Computed values

* MgZnSe2 [P-4m2], (112) surface: r²SCAN specific surface energy 0.5 J m-2
* magnesium beryllium oxide (Mg15BeO16) [Cm], (10-1) slab: r²SCAN specific surface energy 1.1 J m-2